ZnMgPI, two-dimensional (2D) nanosheet, +3% uniaxial strain in its plane, at right angles to a shortest lattice vector, other dimensions held; HSE06@PBE; calculated minimum direct band gap 1.873 eV
Zn$_{2}$SnSb$_{2}$Te$_{6}$ (R3m); PET-OMat-S (machine-learned potential) (remark: doubtful: it includes the strain energy of another functional's geometry); E$_{form}$ -0.18 eV atom⁻¹
NaFeO2 (P41212), started as P212121; PBEsol (remark: not the ground state); E$_{form}$ -1.38 eV atom⁻¹ [expt.: NaFeO2 (orthorhombic, Pna21): formation enthalpy -698.3 kJ/mol (298 K)]
AlGa$_{4}$N$_{5}$ (Cm); GFN1-xTB (tight binding); volume 12.8 Å3/atom
CuNiF4 (Cmmm), +1.5% uniaxial strain along [100]; PET-OMat-S (machine-learned potential); volume 11.7 Å3/atom
CrN (I4/mmm); revPBE (remark: doubtful); electronic DOS in a window of about ±0.4 eV centered on the Fermi energy 0.550 states/eV per atom
ScInZn$_{3}$O$_{6}$ (R3m), +2% uniaxial strain along [11-20]; r2SCAN; effective mass of electrons 0.31 m_0
Nb$_{3}$Al$_{4}$C$_{6}$ (R$\bar{3}$m); PBE; volume 11.4 Å3/atom
Cs2LiFe3F12 (C2/m); PBE+U; E$_{form}$ -2.87 eV atom⁻¹
Al$_{2}$GaInSb$_{4}$ (Cm); PET-OMat-S (machine-learned potential); Debye temperature (elastic) 236.9 K
Sn3N4 (I-43d); LDA; lowest q = 0 optical phonon frequency ν$_{opt}$ (minus sign if imaginary) 89.20 cm⁻¹
Ga$_{2}$Zn$_{4}$O$_{7}$ (P6$_{3}$/mmc), -0.75% uniaxial strain along [11-20]; MACE-MPA-0 (machine-learned potential); volume 11.7 Å3/atom